Simulation summary

HSE06 run on monoclinic (P21/c) HfO2 with Gd on 12.5% of the cation sites and Nb on 12.5% of the cation sites, stress-free, one quasi-random Hf24Gd4Nb4O64 cell (remark: not checked against measurements; 4f levels left out) finished: calculated band gap E_g (counting any defect levels) = 4.44 eV
r2SCAN+rVV10 run on oxygen-deficient, aluminum-doped HfO2 in the tetragonal P42/nmc structure (compensating vacancies on 1.56% of O sites, dopants on 6.25% of cation sites and filling one by one the adjacent cation layers stacked along b of the polar cell), Hf30Al2O63 supercell, zero stress (remark: not checked against measurements) finished: calculated band gap E_g (counting any defect levels) = 4.88 eV
HSE06 on r2SCAN+rVV10 geometries run on GaN (wurtzite), La content 8.33% of cation sites, (0001) film with ε_xx = ε_yy = +2% in the film plane, one Ga44La4N48 SQS supercell, all dipoles reversed together via the layered hexagonal structure finished: calculated band gap E_g (at the transition state) = 2.68 eV
PBEsol run on antipolar orthorhombic (Pbca) ZrO2 with Al on 6.25% of the cation sites and compensating vacancies on 1.56% of the O sites, clamped to the polar phase's (001) plane at 0% biaxial strain, in its own lowest orientation, one quasi-random Zr30Al2O63 cell (remark: not checked against measurements) finished: calculated band gap E_g (counting any defect levels) = 3.62 eV